Calculated properties

Task: estimate the PBEsol result for WTaCu2 in P-6m2 (on the lattice of TiTaCu2).
Answer: DOS near EF (about ±0.2 eV) 0.693 states/eV per atom, average Fermi velocity 4.508 10⁵ m/s, Drude plasma energy ħω_p averaged over directions 5.735 eV, intraband plasma frequency ωp (E ∥ ab) 6.253 eV, c-axis Drude plasma frequency 4.525 eV and ρ × λ (directional average) 7.935 10⁻¹⁶ Ω m²

Task: estimate the r²SCAN-L result for Mg2LaZn3 in P6/mmm.
Answer: ΔHf -0.23 eV atom⁻¹

Q: What does HSE06 give for A15 Nb3Si in Pm-3n (remark: doubtful: the cell's symmetry or starting geometry may have kept it from a lower structure)?
A: The DOS near EF (about ±0.2 eV) is 1.073 states/eV per atom.

Task: estimate the QSGW result for GaIn2F5 in I4mm.
Answer: computed smallest direct gap 5.735 eV